Computed values

According to TM, YCoP$_2$ in No. 119 has an enthalpy of formation of -1.01 eV atom⁻¹.